Formula & Case & Functional & Remark & e33 piezoelectric coefficient [C m⁻²] & e31 piezoelectric coefficient [C m⁻²] & e15 piezoelectric coefficient [C m⁻²] & Effective piezoelectric stress coefficient e31,f of a clamped film [C m⁻²] \\
\hline
wz-AlN:Ca,Ti with 8.33% Ca and 8.33% Ti as percentages of all cation sites & (0001) monodomain film, in-plane biaxial strain +1%, a single quasi-random Al40Ca4Ti4N48 configuration & r²SCAN & not checked against measurements & 1.86 & -0.47 & -0.23 & -1.24 \\
wurtzite Al0.75Sc0.25N with Si on 18.8% of the cation sites and compensating vacancies on 6.25% of the cation sites & stress-free, one quasi-random Al24Sc12Si9N48 cell, single domain & GGA-PBEsol & not checked against measurements & 2.95 & -0.65 & -0.20 & -2.44 \\